{"compound": "B4 MgSe", "system": "+2% biaxial strain in the (0001) plane, other dimensions held", "experiment": "unstrained MgSe (zincblende, F-43m): band gap = 4.0 eV", "method": "GW (G0W0@r²SCAN)", "theoretical lowest direct bandgap [eV]": 4.222}
{"compound": "rubidium thallium niobium selenide (RbTl₂NbSe₄)", "space_group": "I-42m", "method": "HSE06", "theoretical lowest direct bandgap [eV]": 2.772}